First-principles data

Task: estimate the transition-state theory on RPBE with PBEsol's prefactor result for the Ti monomer at an A step (square microfacet) on Pt(111) (remark: the same calculation in r2SCAN+rVV10 missed its lab check on barriers; the prefactor is assumed, and may be tenfold off; only a scale, as the barrier is under 3 kT).
Answer: step-edge exchange rate per path for adatom descent at 100 °C 2.5e+11 s⁻¹, step-edge exchange rate per path for adatom descent at 250 °C 5.6e+11 s⁻¹ and step-edge exchange rate per path for adatom descent at 400 °C 8.7e+11 s⁻¹

Task: estimate the transition-state theory on RPBE with r2SCAN+rVV10's prefactor result for Fe adatom at a close-packed Ag(100) step (remark: the same calculation in r2SCAN+rVV10 missed its lab check on barriers; the adatom is metastable, as it's lower once it enters or rearranges the surface; the prefactor is assumed, and may be tenfold off; only a scale, as the barrier is under 3 kT).
Answer: step-edge exchange rate per path for adatom descent at 400 °C 2.2e+11 s⁻¹

Q: What does transition-state theory on RPBE with r2SCAN+rVV10's prefactor give for the Mo monomer at an A step (square microfacet) on Re(0001) (remark: the same calculation in r2SCAN+rVV10 missed its lab check on barriers; the prefactor is assumed, and may be tenfold off)?
A: The step-edge exchange rate per path for adatom descent at 25 °C is 1.8 s⁻¹, the step-edge exchange rate per path for adatom descent at 100 °C is 510 s⁻¹, the step-edge exchange rate per path for adatom descent at 250 °C is 330000 s⁻¹ and the step-edge exchange rate per path for adatom descent at 400 °C is 1.2e+07 s⁻¹.

Q: What does transition-state theory on r2SCAN+rVV10 with RPBE's prefactor give for a single Ru adatom at a B step (with a triangular microfacet) of fcc Co(111) (remark: this method missed its lab check on barriers; the prefactor is assumed, and may be tenfold off)?
A: The step-edge exchange rate per path for adatom descent at 25 °C is 2.9e+09 s⁻¹, the step-edge exchange rate per path for adatom descent at 100 °C is 1.1e+10 s⁻¹ and the step-edge exchange rate per path for adatom descent at 250 °C is 4.9e+10 s⁻¹.

Task: estimate the transition-state theory on r2SCAN+rVV10 with PBEsol's prefactor result for isolated Pd(ads) at step B (triangular microfacet) of Ti(0001) (remark: this method missed its lab check on barriers; the prefactor is assumed, and may be tenfold off).
Answer: step-edge exchange rate per path for adatom descent at 25 °C 6.5e+06 s⁻¹, step-edge exchange rate per path for adatom descent at 100 °C 8.4e+07 s⁻¹, step-edge exchange rate per path for adatom descent at 250 °C 1.6e+09 s⁻¹ and step-edge exchange rate per path for adatom descent at 400 °C 7.9e+09 s⁻¹